Computed values

Formula  System  Method  Nuclear quadrupole coupling constant of ¹¹B [MHz]  EFG asymmetry (V$_{xx}$ − V$_{yy}$)/V$_{zz}$  Spin-up minus spin-down electron count in the atom's Voronoi cell [electrons]  Spin-up minus spin-down s occupation in the atom's PAW sphere [electrons]  Local p-channel spin population (PAW-sphere projection) [electrons]
c-BN  titanium dopant on a boron site, charge -1, spin 1, about Td symmetry, nucleus: B with 4 N at 1.49 to 1.59 Å, 2.61 Å from the atom with the most spin, mean of 12 alike  HSE06  -0.67  0.74  0.013  0.003  0.004